Calculated properties

DFT (r2SCAN) run on Ba3MnN3 (P63/m) finished: net magnetic moment = 0.00 μB/atom